Simulation summary

According to HSE06, PtMn3As (No. 115) has a net moment of 0.00 μB/atom.
According to PBEsol, ZnCd3SeTe3 (No. 160) has an elastic constant C13 of 30.65 GPa, an elastic constant C33 of 78.62 GPa, an elastic constant C44 of 13.55 GPa, a Poisson's ratio (Hill average) of 0.342, a longitudinal speed of sound in a polycrystal of 3.390 km/s and a transverse speed of sound in a polycrystal of 1.662 km/s.